Crystal & Symmetry & Functional & Hole Fröhlich polaron binding energy [meV] & Fröhlich binding energy for electrons [meV] \\
\hline
Cu$_2$Ga$_2$TeS$_3$ & C2 & r2SCAN meta-GGA & 14 & 7 \\